At the PBE0-D3(BJ) level, the gas-phase reaction ZnH(NHtBu) → ZnH(NH2) + Me2C=CH2 (remark: not checked against measurements) shows an activation enthalpy at 298 K (one step) of 261.7 kJ/mol and an activation entropy at 298 K and 1 bar (one step) of 0 J/(mol K).
According to GGA-PBEsol, KNbO3 in its perovskite form ((001) film at +2% biaxial strain, space group Amm2, pseudocubic axes a ≤ b) (remark: not checked against measurements) has a mean polar displacement of Nb along a of 0.161 Å, a mean polar displacement of Nb along b of 0.161 Å and a mean polar displacement of Nb along c of 0.000 Å.
According to PBE0-D3(BJ), the gas-phase reaction AuMe3(NMe3) → AuMe3 + NMe3 has a Au-N distance to the leaving ligand in the reactant of 2.253 Å, a total Wiberg-Mayer bond order to the leaving ligand of 0.21, a relaxed force constant of the bond that breaks of 105 N/m, a Bader charge on the leaving ligand in the reactant of 0.19 e and an electronic dissociation energy to unrelaxed fragments of 141 kJ/mol.
At the HSE06 ΔSCF on r2SCAN geometries level, a vacancy of O in cubic Y2O3 in Ia-3 (charge 0, atom: O with 4 Y at 2.25 to 2.34 Å, 4.6 Å from the defect) (remark: such values missed their lab check) shows a core-level O 1s binding-energy shift (relative to the perfect crystal) of 0.03 eV.
According to PBE0-D3(BJ), the gas-phase reaction As(NEt2)3 → As(NEt2)2 + NEt2 has a As-N distance to the leaving ligand in the reactant of 1.868 Å, a total Wiberg-Mayer bond order to the leaving ligand of 0.84, a relaxed force constant of the bond that breaks of 277 N/m, a Bader charge on the leaving ligand in the reactant of -0.48 e and an electronic dissociation energy to unrelaxed fragments of 276 kJ/mol.
At the r2SCAN on r2SCAN+rVV10 geometries level, a Zr atom (bonded to 3 N and 5 C) of intact adsorbed ZrCp(NMe2)3 on uncovered (111) face of CoSi2 with a terminal silicon–cobalt–silicon trilayer (coverage 0.91 per nm²) shows a Bader charge of Zr (ground state) of 2.06 e, a Bader charge of Zr (with the core hole, counting its charge) of 1.65 e and an adsorbate's gain of Bader electrons with the core hole (which overstates the charge transfer) of 1.16.
At the PBEsol on rescaled r2SCAN geometries (VASP) level, C on Si's site at the intrinsic stacking fault on (111) in SiC in F-43m (charge 0, relative to its site in the bulk) (remark: not checked against measurements) shows a site energy (0.3 Å from the fault's middle towards the cation face, in hexagonal stacking) of 0.013 eV, a site energy (2.2 Å from the fault's middle towards the anion face, in hexagonal stacking) of 0.046 eV and a site energy (2.8 Å from the fault's middle towards the cation face, in cubic stacking) of -0.020 eV.
According to r2SCAN+rVV10, the band of the rock of CH3 bonded to C (mixed with the C-C stretch of CH3 bonded to C; rock of CH3 bonded to N; the lower in wavenumber of 2 such; 2 modes per cell) at the reacting site after the step O-H* + O-Hf(NEtMe)3* → (O)2Hf(NEtMe)2* + HNEtMe (earlier: Hf(NEtMe)4 binds at O-H and loses NEtMe as HNEtMe) on amorphous SiO2 with 4.1 OH per nm² (1.5 nm² cell) (remark: one small patch, and a learned potential made the glass; the product may have lower forms) has a share of the named motion in the band of 21 %.